Relaxed structures from a DFT study of interstitial H at the intrinsic stacking fault on (111) in C (Fd-3m)

They can include metastable forms, forms that only their symmetry keeps from distorting, and reference structures, such as a clean host or a free molecule. Many lattices were held, and may come from another functional. Learned potentials proposed many of the starting structures, and made any amorphous part.

A periodic cell with the fault and a point defect at one site (264 C and 1 H atoms, charge +1), relaxed in r2SCAN:
265
Lattice="7.5537 -4.3611 0 0 8.7223 0 0 0 22.6721" pbc="T T T"
C 3.779 -2.182 1.513
C 6.297 -2.182 1.513
C 0.002 -0.001 1.513
C 2.52 -0.002 1.513
C 5.038 -0.002 1.513
C 1.261 2.179 1.513
C 3.778 2.179 1.513
C 6.297 2.179 1.513
C 0.002 4.359 1.513
C 2.52 4.36 1.513
C 5.038 4.359 1.513
C 1.261 6.54 1.513
C 3.778 -0.729 2.026
C 6.296 -0.729 2.026
C 0.001 1.452 2.026
C 2.519 1.452 2.026
C 5.037 1.452 2.026
C 1.26 3.632 2.026
C 3.778 3.632 2.026
C 6.296 3.632 2.026
C 0.001 5.813 2.026
C 2.519 5.813 2.026
C 5.037 5.813 2.026
C 1.26 7.994 2.026
C 3.776 -0.729 3.568
C 6.294 -0.73 3.567
C 0 1.451 3.568
C 2.517 1.451 3.568
C 5.035 1.451 3.567
C 1.258 3.632 3.568
C 3.776 3.632 3.568
C 6.294 3.632 3.568
C 0 5.812 3.568
C 2.517 5.812 3.567
C 5.035 5.812 3.567
C 1.258 7.993 3.567
C 5.035 -1.457 4.081
C 7.553 -1.457 4.081
C 1.258 0.724 4.081
C 3.776 0.724 4.081
C 6.294 0.724 4.08
C 2.516 2.904 4.081
C 5.035 2.904 4.08
C 7.553 2.905 4.081
C 1.258 5.085 4.081
C 3.776 5.085 4.08
C 6.294 5.085 4.081
C 2.516 7.266 4.08
C 5.033 -1.458 5.622
C 7.551 -1.458 5.623
C 1.256 0.723 5.623
C 3.774 0.723 5.623
C 6.292 0.722 5.622
C 2.514 2.903 5.624
C 5.033 2.903 5.621
C 7.551 2.904 5.622
C 1.256 5.084 5.623
C 3.773 5.084 5.621
C 6.292 5.084 5.622
C 2.515 7.265 5.621
C 6.292 -2.185 6.137
C 2.515 -0.004 6.136
C 5.033 -0.005 6.136
C 7.551 -0.005 6.136
C 1.254 2.175 6.139
C 3.773 2.176 6.136
C 6.291 2.175 6.133
C 2.514 4.357 6.135
C 5.032 4.356 6.133
C 7.55 4.358 6.136
C 1.255 6.538 6.135
C 3.772 6.538 6.134
C 6.289 -2.186 7.68
C 2.513 -0.004 7.678
C 5.032 -0.007 7.678
C 7.55 -0.006 7.679
C 1.253 2.175 7.683
C 3.772 2.174 7.677
C 6.289 2.171 7.673
C 2.512 4.356 7.676
C 5.029 4.354 7.673
C 7.548 4.355 7.679
C 1.253 6.538 7.677
C 3.768 6.538 7.673
C 7.544 -2.915 8.2
C 3.772 -0.732 8.191
C 6.292 -0.733 8.194
C 2.513 1.448 8.193
C 5.031 1.445 8.19
C 7.549 1.448 8.191
C 1.255 3.629 8.193
C 3.77 3.628 8.188
C 6.288 3.623 8.182
C 2.51 5.811 8.188
C 5.024 5.81 8.183
C 1.254 7.992 8.193
C 3.771 -0.733 9.731
C 6.293 -0.733 9.737
C 2.514 1.45 9.734
C 5.029 1.442 9.729
C 7.548 1.448 9.732
C 1.258 3.63 9.733
C 3.768 3.626 9.728
C 6.283 3.61 9.714
C 2.506 5.812 9.727
C 5.012 5.81 9.715
C 1.254 7.991 9.735
C 7.544 -2.916 9.753
C 5.031 -1.461 10.247
C 5.025 2.89 10.243
C 7.549 2.902 10.248
C 3.755 5.082 10.242
C 6.252 5.057 10.222
C 1.255 0.724 10.257
C 3.773 0.718 10.251
C 6.291 0.721 10.253
C 0.004 2.905 10.259
C 2.516 2.903 10.251
C 1.252 5.087 10.251
C 2.513 7.265 10.252
C 6.078 4.947 11.724
C 2.517 -1.451 11.817
C 5.035 -1.466 11.809
C 1.293 0.725 11.821
C 3.788 0.718 11.817
C 6.297 0.722 11.818
C 2.527 2.909 11.819
C 5.019 2.88 11.81
C 7.552 2.908 11.811
C 0.052 2.958 11.827
C 1.259 5.106 11.817
C 3.728 5.079 11.809
H 6.698 -2.917 12.131
C 1.258 -0.725 12.349
C 3.78 -0.731 12.342
C 5.039 1.439 12.343
C 2.55 1.454 12.349
C 7.552 1.456 12.343
C 3.771 3.627 12.341
C 6.279 3.603 12.338
C 2.502 5.825 12.343
C 4.962 5.796 12.331
C 6.306 -0.733 12.351
C 0.231 1.573 12.433
C 1.29 3.672 12.35
C 1.267 -0.725 13.912
C 3.786 -0.726 13.907
C 6.304 -0.727 13.912
C 0.054 1.477 13.94
C 2.54 1.455 13.916
C 5.046 1.453 13.908
C 3.783 3.634 13.908
C 6.301 3.637 13.903
C 1.276 3.651 13.917
C 0.007 5.818 13.908
C 2.523 5.821 13.909
C 5.037 5.811 13.9
C 6.31 -3.629 14.407
C 2.527 -1.451 14.428
C 5.043 -1.454 14.422
C 1.288 0.726 14.446
C 3.792 0.727 14.43
C 6.304 0.729 14.428
C 0.019 2.927 14.445
C 2.53 2.912 14.432
C 5.043 2.91 14.425
C 1.269 5.097 14.432
C 3.782 5.087 14.427
C 0.007 7.271 14.425
C 6.308 -3.628 15.96
C 2.528 -1.451 15.969
C 5.045 -1.454 15.965
C 1.275 0.728 15.978
C 3.789 0.728 15.97
C 6.304 0.729 15.969
C 0.012 2.916 15.977
C 2.529 2.91 15.971
C 5.045 2.91 15.966
C 1.268 5.094 15.971
C 3.785 5.09 15.967
C 0.007 7.272 15.966
C 3.786 -2.179 16.481
C 6.305 -2.177 16.48
C 0.01 0.002 16.48
C 2.531 0.001 16.487
C 5.046 0.001 16.481
C 1.271 2.184 16.487
C 3.787 2.183 16.482
C 6.303 2.183 16.481
C 0.01 4.367 16.487
C 2.527 4.364 16.483
C 5.046 4.364 16.476
C 1.268 6.546 16.482
C 3.786 -2.179 18.023
C 6.303 -2.179 18.022
C 0.008 0.002 18.022
C 2.528 0.001 18.025
C 5.045 0.001 18.023
C 1.269 2.183 18.026
C 3.786 2.182 18.023
C 6.303 2.183 18.023
C 0.009 4.364 18.025
C 2.527 4.363 18.024
C 5.046 4.364 18.02
C 1.267 6.544 18.023
C 5.044 -2.906 18.535
C 1.267 -0.725 18.536
C 3.786 -0.726 18.537
C 6.303 -0.726 18.536
C 0.008 1.455 18.536
C 2.527 1.455 18.538
C 5.044 1.455 18.536
C 1.268 3.636 18.538
C 3.786 3.636 18.535
C 6.303 3.636 18.535
C 0.008 5.817 18.537
C 2.526 5.817 18.536
C 5.043 -2.907 20.077
C 1.265 -0.726 20.077
C 3.784 -0.727 20.078
C 6.301 -0.727 20.077
C 0.007 1.454 20.077
C 2.525 1.454 20.078
C 5.043 1.454 20.077
C 1.266 3.635 20.078
C 3.784 3.635 20.077
C 6.301 3.635 20.077
C 0.006 5.816 20.078
C 2.525 5.816 20.077
C 6.301 -3.634 20.59
C 2.524 -1.453 20.59
C 5.042 -1.454 20.59
C 1.265 0.727 20.59
C 3.783 0.727 20.59
C 6.301 0.727 20.59
C 0.006 2.908 20.59
C 2.524 2.908 20.59
C 5.042 2.908 20.59
C 1.265 5.089 20.59
C 3.783 5.088 20.59
C 0.006 7.269 20.59
C 6.299 -3.635 22.131
C 2.522 -1.454 22.131
C 5.04 -1.454 22.131
C 1.263 0.726 22.131
C 3.781 0.726 22.131
C 6.299 0.726 22.131
C 0.004 2.907 22.131
C 2.522 2.907 22.131
C 5.04 2.907 22.131
C 1.263 5.088 22.131
C 3.781 5.087 22.131
C 0.004 7.268 22.131
C 3.78 -2.181 22.644
C 6.298 -2.181 22.644
C 0.003 -0.001 22.644
C 2.521 -0.001 22.644
C 5.039 -0.001 22.644
C 1.263 2.18 22.644
C 3.78 2.18 22.644
C 6.298 2.18 22.644
C 0.004 4.36 22.644
C 2.521 4.36 22.644
C 5.039 4.36 22.644
C 1.262 6.541 22.644

A periodic cell with the fault and a point defect at one site (264 C and 1 H atoms, charge +1), relaxed in r2SCAN:
265
Lattice="7.5537 -4.3611 0 0 8.7223 0 0 0 22.6721" pbc="T T T"
C 3.779 -2.181 1.514
C 6.297 -2.182 1.514
C 0.002 -0.001 1.514
C 2.52 -0.001 1.514
C 5.037 -0.001 1.514
C 1.261 2.18 1.514
C 3.779 2.18 1.514
C 6.296 2.18 1.514
C 0.002 4.36 1.514
C 2.52 4.36 1.514
C 5.037 4.36 1.514
C 1.261 6.541 1.514
C 5.037 -2.908 2.026
C 1.261 -0.728 2.026
C 3.778 -0.728 2.026
C 6.296 -0.728 2.026
C 0.002 1.453 2.026
C 2.52 1.453 2.026
C 5.038 1.453 2.026
C 1.261 3.634 2.026
C 3.779 3.634 2.026
C 6.296 3.633 2.026
C 0.002 5.814 2.026
C 2.52 5.814 2.026
C 5.037 -2.908 3.565
C 1.26 -0.728 3.565
C 3.778 -0.727 3.565
C 6.296 -0.727 3.566
C 0.001 1.453 3.566
C 2.52 1.453 3.565
C 5.037 1.453 3.565
C 1.261 3.634 3.565
C 3.779 3.634 3.565
C 6.296 3.634 3.565
C 0.001 5.814 3.565
C 2.519 5.814 3.565
C 6.296 -3.635 4.078
C 2.519 -1.454 4.078
C 5.037 -1.454 4.078
C 1.261 0.726 4.078
C 3.778 0.726 4.078
C 6.296 0.726 4.078
C 0.001 2.907 4.078
C 2.52 2.907 4.078
C 5.038 2.907 4.078
C 1.261 5.087 4.078
C 3.778 5.088 4.078
C 0.001 7.268 4.078
C 6.296 -3.635 5.617
C 2.519 -1.454 5.617
C 5.036 -1.454 5.617
C 1.261 0.726 5.617
C 3.778 0.727 5.617
C 6.296 0.726 5.617
C 0.001 2.908 5.617
C 2.52 2.908 5.617
C 5.038 2.907 5.617
C 1.261 5.087 5.617
C 3.778 5.088 5.617
C 0.001 7.267 5.617
C 3.777 -2.181 6.13
C 6.295 -2.18 6.128
C 2.52 -0.001 6.129
C 5.037 0 6.13
C 1.261 2.181 6.128
C 3.78 2.181 6.129
C 6.296 2.179 6.13
C 0.001 4.361 6.13
C 2.52 4.361 6.13
C 5.037 4.36 6.13
C 1.261 6.54 6.129
C 0.001 8.721 6.128
C 3.777 -2.18 7.67
C 6.294 -2.179 7.666
C 2.521 -0.001 7.668
C 5.036 0.001 7.67
C 1.263 2.182 7.665
C 3.781 2.181 7.669
C 6.296 2.179 7.67
C 0.001 4.362 7.67
C 2.521 4.362 7.67
C 5.036 4.36 7.67
C 1.261 6.539 7.669
C 0.001 8.719 7.665
C 5.034 -2.907 8.18
C 3.778 -0.727 8.185
C 6.294 -0.725 8.18
C 0.001 1.454 8.17
C 2.524 1.455 8.177
C 5.037 1.454 8.185
C 1.262 3.636 8.18
C 3.778 3.634 8.185
C 6.295 3.631 8.18
C 0.001 5.814 8.185
C 2.519 5.814 8.185
C 1.261 7.991 8.177
C 3.779 -0.727 9.726
C 6.292 -0.722 9.718
C 0.002 1.453 9.697
C 2.528 1.455 9.712
C 5.038 1.454 9.728
C 1.264 3.639 9.718
C 3.778 3.634 9.727
C 6.294 3.629 9.718
C 0.001 5.815 9.727
C 2.52 5.814 9.728
C 5.031 5.816 9.718
C 1.264 7.987 9.712
C 2.521 -1.456 10.244
C 5.037 -1.454 10.243
C 1.276 0.718 10.197
C 3.781 0.726 10.244
C 6.296 0.728 10.246
C 0.001 2.921 10.211
C 2.519 2.907 10.242
C 5.036 2.906 10.246
C 1.261 5.089 10.246
C 3.777 5.087 10.246
C 6.285 5.082 10.211
C 0.002 7.269 10.242
C 1.283 0.714 11.744
C 2.518 -1.454 11.813
C 5.034 -1.452 11.812
C 7.552 -1.435 11.779
C 3.778 0.727 11.813
C 6.295 0.727 11.814
C 2.52 2.908 11.811
C 5.037 2.908 11.814
C 1.259 5.087 11.814
C 3.777 5.089 11.814
C 6.279 5.08 11.78
C 0.001 7.267 11.811
C 7.541 -2.9 12.073
C 5.036 -2.903 12.336
C 1.256 -0.725 12.331
C 3.776 -0.726 12.338
C 6.291 -0.728 12.336
C 2.516 1.456 12.33
C 5.036 1.455 12.34
C 1.261 3.63 12.335
C 3.779 3.635 12.339
C 6.3 3.635 12.335
C 0 5.814 12.339
C 2.518 5.815 12.339
H 0.363 1.261 13.122
C 5.036 -2.903 13.908
C 1.256 -0.725 13.914
C 3.776 -0.726 13.905
C 6.291 -0.728 13.908
C 2.516 1.456 13.914
C 5.036 1.455 13.906
C 1.262 3.63 13.909
C 3.779 3.635 13.906
C 6.3 3.635 13.909
C 0 5.814 13.906
C 2.518 5.815 13.906
C 7.541 -2.9 14.179
C 2.519 -1.453 14.428
C 5.034 -1.453 14.429
C 3.777 0.726 14.428
C 6.295 0.727 14.428
C 2.52 2.908 14.429
C 5.037 2.909 14.428
C 1.259 5.087 14.428
C 3.777 5.088 14.428
C 0.001 7.267 14.429
C 7.552 -1.435 14.462
C 1.283 0.713 14.496
C 6.279 5.08 14.461
C 2.52 -1.455 15.974
C 5.035 -1.453 15.973
C 1.275 0.718 16.02
C 3.78 0.726 15.974
C 6.295 0.727 15.972
C 0.001 2.919 16.006
C 2.521 2.908 15.974
C 5.037 2.906 15.972
C 1.261 5.088 15.972
C 3.777 5.088 15.972
C 6.285 5.082 16.006
C 0.001 7.266 15.974
C 6.291 -2.178 16.501
C 2.53 -0.006 16.504
C 5.038 0 16.487
C 1.266 2.183 16.505
C 3.779 2.18 16.487
C 6.295 2.18 16.487
C 0.001 4.369 16.497
C 2.519 4.361 16.487
C 5.03 4.357 16.497
C 1.261 6.541 16.487
C 3.778 6.54 16.487
C 0.001 8.715 16.504
C 3.778 -2.182 18.03
C 6.294 -2.18 18.037
C 2.524 -0.004 18.039
C 5.038 -0.001 18.03
C 1.263 2.182 18.039
C 3.779 2.18 18.03
C 6.296 2.18 18.029
C 0.002 4.364 18.035
C 2.519 4.361 18.029
C 5.034 4.358 18.035
C 1.261 6.54 18.03
C 0.001 8.718 18.039
C 3.781 -0.729 18.546
C 6.296 -0.726 18.546
C 0.002 1.453 18.547
C 2.522 1.452 18.547
C 5.038 1.453 18.542
C 1.261 3.636 18.547
C 3.777 3.632 18.545
C 6.295 3.632 18.547
C 0.002 5.816 18.545
C 2.52 5.814 18.542
C 5.035 5.813 18.546
C 1.262 7.993 18.547
C 5.037 -2.909 20.085
C 1.261 -0.729 20.085
C 3.78 -0.729 20.085
C 6.296 -0.727 20.085
C 0.002 1.453 20.085
C 2.521 1.453 20.085
C 5.038 1.453 20.083
C 1.261 3.634 20.085
C 3.778 3.633 20.084
C 6.296 3.632 20.085
C 0.002 5.815 20.084
C 2.52 5.814 20.083
C 6.296 -3.636 20.596
C 2.52 -1.455 20.596
C 5.038 -1.455 20.597
C 1.261 0.726 20.596
C 3.779 0.726 20.596
C 6.296 0.726 20.596
C 0.002 2.907 20.596
C 2.52 2.907 20.597
C 5.037 2.906 20.596
C 1.261 5.088 20.596
C 3.778 5.087 20.596
C 0.002 7.268 20.597
C 6.296 -3.635 22.135
C 2.52 -1.455 22.135
C 5.038 -1.455 22.135
C 1.261 0.726 22.135
C 3.779 0.726 22.135
C 6.296 0.726 22.135
C 0.002 2.907 22.135
C 2.52 2.906 22.135
C 5.037 2.906 22.135
C 1.261 5.087 22.135
C 3.778 5.087 22.135
C 0.002 7.268 22.135
C 3.779 -2.182 22.647
C 6.297 -2.182 22.647
C 0.002 -0.001 22.647
C 2.52 -0.001 22.647
C 5.038 -0.001 22.647
C 1.261 2.18 22.647
C 3.779 2.179 22.647
C 6.296 2.18 22.647
C 0.002 4.36 22.647
C 2.52 4.36 22.647
C 5.037 4.36 22.647
C 1.261 6.541 22.647

A periodic cell with the fault and a point defect at one site (264 C and 1 H atoms, charge +1), relaxed in r2SCAN:
265
Lattice="7.5537 -4.3611 0 0 8.7223 0 0 0 22.6721" pbc="T T T"
C 3.777 -2.174 1.517
C 6.295 -2.175 1.516
C 0.001 0.005 1.515
C 2.518 0.005 1.516
C 5.036 0.005 1.516
C 1.259 2.186 1.515
C 3.777 2.186 1.515
C 6.295 2.186 1.516
C 0 4.366 1.515
C 2.518 4.366 1.516
C 5.037 4.366 1.516
C 1.259 6.547 1.516
C 5.036 -2.903 2.029
C 1.259 -0.722 2.029
C 3.777 -0.722 2.029
C 6.295 -0.722 2.029
C 0 1.458 2.029
C 2.518 1.458 2.029
C 5.036 1.458 2.029
C 1.259 3.639 2.029
C 3.777 3.639 2.029
C 6.295 3.639 2.029
C 0 5.819 2.029
C 2.518 5.82 2.029
C 5.036 -2.905 3.57
C 1.259 -0.724 3.57
C 3.777 -0.724 3.57
C 6.295 -0.724 3.57
C 0 1.456 3.57
C 2.518 1.456 3.57
C 5.036 1.456 3.57
C 1.259 3.637 3.57
C 3.777 3.637 3.57
C 6.295 3.637 3.57
C 0 5.817 3.57
C 2.518 5.817 3.57
C 6.295 -3.632 4.083
C 2.518 -1.452 4.083
C 5.036 -1.452 4.083
C 1.259 0.729 4.083
C 3.777 0.729 4.083
C 6.295 0.729 4.083
C 0 2.909 4.083
C 2.518 2.909 4.083
C 5.036 2.909 4.083
C 1.259 5.09 4.083
C 3.777 5.09 4.083
C 0 7.27 4.083
C 6.295 -3.634 5.625
C 2.518 -1.454 5.625
C 5.036 -1.454 5.625
C 1.259 0.727 5.625
C 3.777 0.727 5.625
C 6.295 0.727 5.625
C 0 2.907 5.625
C 2.518 2.907 5.624
C 5.036 2.907 5.624
C 1.259 5.088 5.625
C 3.777 5.088 5.625
C 0 7.269 5.625
C 3.777 -2.181 6.138
C 6.295 -2.181 6.138
C 0 0 6.138
C 2.518 0 6.138
C 5.036 0 6.138
C 1.259 2.18 6.138
C 3.777 2.18 6.138
C 6.295 2.18 6.138
C 0 4.361 6.138
C 2.518 4.36 6.138
C 5.036 4.361 6.138
C 1.259 6.541 6.138
C 6.295 -2.183 7.679
C 2.518 -0.002 7.679
C 5.036 -0.002 7.679
C 1.259 2.178 7.679
C 3.777 2.178 7.679
C 6.295 2.178 7.679
C 0 4.359 7.679
C 2.518 4.359 7.679
C 5.036 4.359 7.679
C 1.259 6.54 7.679
C 3.777 6.539 7.679
C 0 8.72 7.679
C 3.777 -0.729 8.193
C 6.295 -0.729 8.193
C 0 1.451 8.193
C 2.518 1.451 8.193
C 5.036 1.451 8.193
C 1.259 3.631 8.193
C 3.777 3.631 8.193
C 6.295 3.631 8.193
C 0 5.812 8.193
C 2.518 5.812 8.192
C 5.036 5.812 8.192
C 1.259 7.993 8.193
C 3.777 -0.732 9.732
C 6.296 -0.732 9.732
C 0 1.449 9.733
C 2.518 1.449 9.733
C 5.036 1.449 9.733
C 1.259 3.629 9.733
C 3.777 3.629 9.733
C 6.295 3.629 9.733
C 0 5.81 9.733
C 2.518 5.81 9.732
C 5.036 5.81 9.732
C 1.259 7.991 9.732
C 5.037 -1.46 10.248
C 0.001 2.902 10.25
C 1.259 5.082 10.25
C 3.777 5.082 10.249
C 6.295 5.082 10.25
C 2.518 7.263 10.248
C 1.26 0.722 10.25
C 3.777 0.722 10.25
C 6.295 0.722 10.25
C 2.518 2.902 10.251
C 5.036 2.902 10.25
C 0 7.263 10.25
C 5.038 -1.463 11.81
C 1.259 0.72 11.814
C 3.777 0.719 11.814
C 6.296 0.72 11.814
C 0.001 2.9 11.813
C 2.518 2.901 11.815
C 5.036 2.901 11.814
C 1.259 5.081 11.813
C 3.777 5.08 11.812
C 6.296 5.08 11.813
C 0 7.262 11.813
C 2.516 7.259 11.81
C 3.777 -0.74 12.327
C 6.296 -0.734 12.334
C 0.001 1.447 12.335
C 2.518 1.447 12.336
C 5.036 1.447 12.336
C 1.26 3.627 12.336
C 3.777 3.628 12.335
C 6.295 3.627 12.336
C 0 5.808 12.335
C 2.518 5.805 12.332
C 5.037 5.806 12.333
C 1.258 7.988 12.334
C 3.777 -0.758 13.882
C 6.297 -0.737 13.897
C 0.001 1.447 13.898
C 2.514 1.447 13.903
C 5.04 1.446 13.902
C 1.258 3.628 13.899
C 3.777 3.63 13.898
C 6.296 3.627 13.899
C 0 5.808 13.898
C 2.516 5.802 13.894
C 5.039 5.803 13.894
C 1.257 7.986 13.897
C 5.042 -1.473 14.411
C 1.258 0.719 14.416
C 3.777 0.706 14.393
C 6.297 0.719 14.416
C 0.003 2.899 14.418
C 2.522 2.906 14.418
C 5.033 2.905 14.418
C 7.552 2.9 14.418
C 1.257 5.081 14.418
C 3.778 5.083 14.417
C 6.298 5.08 14.418
C 2.512 7.249 14.411
C 3.78 0.486 15.865
C 6.306 -3.634 15.96
C 5.052 -1.494 15.953
C 1.263 0.718 15.953
C 6.293 0.719 15.954
C 0.005 2.902 15.959
C 2.503 2.941 15.963
C 5.052 2.936 15.963
C 7.55 2.902 15.959
C 1.248 5.088 15.96
C 3.777 5.091 15.96
C 2.503 7.225 15.952
C 6.308 -2.192 16.477
C 2.496 -0.061 16.462
C 5.057 -0.055 16.463
C 7.552 -0.005 16.477
C 1.266 2.178 16.482
C 6.29 2.177 16.482
C 3.778 2.424 16.548
C 2.507 4.389 16.483
C 5.047 4.387 16.483
C 1.246 6.529 16.477
C 3.778 6.528 16.477
C 0.002 8.718 16.477
H 3.718 1.301 16.657
C 3.778 -2.178 18.021
C 6.298 -2.174 18.021
C 0.002 0.007 18.02
C 2.524 0 18.015
C 5.03 0.002 18.015
C 7.552 0.007 18.02
C 1.258 2.189 18.022
C 6.297 2.189 18.022
C 2.512 4.382 18.03
C 5.043 4.381 18.03
C 1.257 6.548 18.021
C 3.778 2.247 18.073
C 5.04 -2.894 18.54
C 1.259 -0.719 18.534
C 3.777 -0.724 18.534
C 6.296 -0.719 18.534
C 0.001 1.461 18.536
C 2.516 1.47 18.534
C 5.039 1.471 18.534
C 1.257 3.644 18.538
C 6.298 3.644 18.538
C 0 5.822 18.537
C 2.515 5.828 18.54
C 3.777 3.682 18.568
C 5.038 -2.896 20.082
C 1.261 -0.718 20.077
C 3.777 -0.719 20.078
C 6.294 -0.718 20.077
C 0.001 1.462 20.078
C 2.519 1.463 20.079
C 5.036 1.463 20.079
C 1.258 3.644 20.079
C 6.297 3.644 20.079
C 3.777 3.656 20.096
C 0 5.823 20.078
C 2.517 5.827 20.082
C 6.296 -3.625 20.593
C 2.518 -1.444 20.593
C 5.037 -1.444 20.592
C 1.259 0.736 20.591
C 3.777 0.735 20.59
C 6.295 0.736 20.591
C 0 2.916 20.591
C 2.517 2.919 20.594
C 5.037 2.919 20.594
C 1.259 5.097 20.593
C 3.777 5.105 20.601
C 0.001 7.277 20.591
C 6.296 -3.627 22.134
C 2.518 -1.445 22.134
C 5.036 -1.445 22.134
C 1.26 0.735 22.133
C 3.777 0.734 22.133
C 6.295 0.735 22.133
C 0 2.915 22.133
C 2.518 2.915 22.135
C 5.037 2.915 22.135
C 1.259 5.096 22.134
C 3.777 5.099 22.138
C 0.001 7.276 22.133
C 3.777 -2.171 22.649
C 6.295 -2.173 22.646
C 0.001 0.007 22.646
C 2.518 0.008 22.646
C 5.036 0.008 22.646
C 1.259 2.188 22.646
C 3.777 2.188 22.646
C 6.296 2.188 22.646
C 0 4.368 22.646
C 2.518 4.369 22.648
C 5.037 4.369 22.648
C 1.259 6.549 22.647
